{"formula": "AlAgMg6 (100) surface", "sg": "I4/mmm", "case": "8.9 Å thick layer", "xc": "HSE06", "remark": "doubtful: it includes the strain energy of another functional's geometry", "surface energy [J/m^2]": 0.76}
{"formula": "SnCuDy", "sg": "P63mc", "xc": "PBEsol+U", "magnetic moment [μB per atom]": 1.57}
{"formula": "PdFeYSi2 (100) surface", "sg": "I-4m2", "case": "11.8 Å thick layer", "xc": "HISS", "density of states within about 0.2 eV of the Fermi energy [states/eV per atom]": 0.307, "spin polarization near EF [%]": 23.05, "maximum site-projected spin moment [μ_B]": 2.762}
{"formula": "Heusler InCu2Ti", "sg": "Fm-3m", "case": "V_In⁰, 32-atom cell, chemical potentials of the pure elements", "xc": "MACE-MPA-0 (machine-learned potential)", "defect formation energy [eV]": 1.75}
{"formula": "MnFe2Co", "case": "(11-20) film, about 7 Å thick", "xc": "r2SCAN", "density of states within about 0.2 eV of the Fermi energy [states/eV per atom]": 1.002, "spin polarization near EF [%]": -39.39, "maximum site-projected spin moment [μ_B]": 3.666}
{"formula": "Co2PtNi2", "sg": "R-3m", "case": "(10-11) surface, 8.9 Å film", "xc": "PBEsol", "magnetic moment [μB per atom]": 1.06}
{"formula": "Cu3TiHf", "sg": "P4/nmm", "xc": "LDA", "density of states within about 0.2 eV of the Fermi energy [states/eV per atom]": 0.530}
{"formula": "HfS2Br2", "case": "sheet", "xc": "r2SCAN", "EA [eV]": 4.22}
{"formula": "LiNa3I4", "sg": "Cmmm", "case": "Zn_Na (site 2 of 2), 1 of 12 replaced", "xc": "r2SCAN", "calculated maximum gap around the Fermi energy [eV]": 2.107, "calculated E_gap (HOMO-LUMO) [eV]": 0.525}
{"formula": "NiSi", "case": "(001) film, film thickness ~8 Å", "xc": "PBEsol", "work function Φ [eV]": 4.45}
{"formula": "NiCoLaP2", "sg": "I-4m2", "xc": "PET-OMat-S (machine-learned potential)", "Voigt–Reuss–Hill shear modulus [GPa]": 41.57, "Young's modulus (Voigt–Reuss–Hill average) [GPa]": 110.7, "elastic modulus C11 [GPa]": 210.5, "elastic modulus C12 [GPa]": 58.39, "elastic modulus C13 [GPa]": 90.77, "elastic modulus C33 [GPa]": 113.6}
{"formula": "Hg2CdSTe2 (010) surface", "sg": "Cmc21", "case": "7.7 Å thick layer", "xc": "PBEsol", "ionization potential [eV]": 5.20}
{"formula": "BeGeSb2", "sg": "I-42d", "xc": "HISS", "calculated band gap [eV]": 0.70}
{"formula": "Sn4In2PdSr2", "sg": "I4/mmm", "case": "In_Sn⁰, cell size N_atoms = 36", "xc": "LDA", "density of states within about 0.4 eV of the Fermi energy [states/eV per atom]": 0.483}
{"formula": "CuYMg4", "sg": "Cmmm", "case": "Mn_Mg (site 6 of 6), 1 of 32 replaced", "xc": "PBEsol", "density of states within about 0.4 eV of the Fermi energy [states/eV per atom]": 0.569, "spin polarization near EF [%]": -5.58, "total spin magnetic moment of the cell [μ_B]": 3.706, "maximum site-projected spin moment [μ_B]": 3.823}
{"formula": "CdHg4SSe4", "sg": "Imm2", "case": "(010) surface, 6.5 Å film", "xc": "r2SCAN+D4", "EA [eV]": 4.59}
{"formula": "PtCs2F6 (110) surface", "sg": "Fm-3m", "case": "12.7 Å thick layer", "xc": "PBEsol", "ionization potential [eV]": 6.48}
{"formula": "Sr6Sn2O", "sg": "P-3m1", "xc": "sX-LDA", "calculated band gap [eV]": 0.00}
{"formula": "AgAuK2O4 (010) surface", "sg": "Amm2", "case": "10.7 Å thick layer", "xc": "HSEsol", "ionization potential [eV]": 4.99}
{"formula": "AgRhMg3", "sg": "Cmcm", "case": "V_Mg⁰ (next to 2 Ag, 9 Mg and 3 Rh), cell size N_atoms = 30", "xc": "PBEsol", "density of states within about 0.4 eV of the Fermi energy [states/eV per atom]": 0.413}
{"formula": "ZnRhY6", "sg": "C2/m", "case": "Al_Zn, 1 of 4 replaced", "xc": "r2SCAN", "density of states within about 0.4 eV of the Fermi energy [states/eV per atom]": 1.155}
{"formula": "bcc Ag", "xc": "PBEsol", "density of states within about 0.4 eV of the Fermi energy [states/eV per atom]": 0.303}
{"formula": "Al3Ga2Zr", "case": "(001) film, ≈12-Å-thick layer, indices in the ordered crystal's lattice basis", "xc": "HISS", "calculated band gap [eV]": 0.00}
{"formula": "InZnCsP2 (010) surface", "sg": "C2/m", "case": "6.2 Å thick layer", "xc": "HISS", "ionization potential [eV]": 4.12}
{"formula": "CrIr3", "sg": "Pm-3m", "case": "Ti substituting for Cr, 1 in 8", "xc": "r2SCAN", "energy of substitution [eV]": -1.81}
{"formula": "TiNa2TeO6", "sg": "R-3", "xc": "HISS", "calculated band gap [eV]": 4.50}
{"formula": "K3H2F", "sg": "Immm", "case": "O_F, 1 of 5 replaced", "xc": "r2SCAN", "energy of substitution [eV]": 4.14}
{"formula": "Bi2Sb4S4Te5", "sg": "Cm", "case": "sheet, thickness of 2 layers", "xc": "HSE12+SOC", "calculated band gap [eV]": 0.35}
{"formula": "RuK4N6O12", "sg": "R-3", "case": "Ru_i⁰, cell size N_atoms = 46", "xc": "r2SCAN+D3(BJ)", "calculated maximum gap around the Fermi energy [eV]": 1.288, "calculated E_gap (HOMO-LUMO) [eV]": 1.288}
{"formula": "YAuBi2", "sg": "P4/mmm", "case": "neutral Y vacancy, 32-atom cell", "xc": "HSE06", "density of states within about 0.4 eV of the Fermi energy [states/eV per atom]": 0.427}
{"formula": "MoNb2Ti3Si2", "sg": "C2", "xc": "PET-MAD-S 1.6 (machine-learned potential)", "vt (polycrystal) [km/s]": 3.419, "elastic-constant Debye temperature TD [K]": 454.9}
{"formula": "VGaO4", "sg": "Pnc2", "xc": "PBEsol", "Voigt–Reuss–Hill shear modulus [GPa]": 65.62, "Young's modulus (Voigt–Reuss–Hill average) [GPa]": 176.7, "Poisson's ratio νH in the Hill approximation": 0.346}